Computed values

formula; space group; theory; calculated direct gap Eg,dir [eV]
trigonal InSiS3; P-31m, No. 162; HSE06+D3; 2.999
hexagonal aluminium monoselenide; P6_3mc, No. 186; BLYP+D3(BJ); 1.940